Calculated properties

formula	symmetry	functional	highest phonon frequency [cm-1]	highest longitudinal phonon frequency at gamma [cm-1]	mean phonon frequency [cm-1]	Debye temperature of the mean phonon frequency [K]	widest phonon gap [cm-1]	zero point energy [meV/atom]
BiRb₂Se₄Y	P2/m, no. 10	r2SCAN+rVV10	212	212	109	208	0	20.2